Computed values

Crystal & Symmetry & Case & Theory & Average DOS within approximately ±0.4 eV of the Fermi level [states/eV per atom] \\
\hline
Sc2BiTe & R3m & neutral Bi on the Sc site (Bi_Sc) (site 2 of 2), 28-atom host supercell & hybrid DFT (HSE06) & 0.498 \\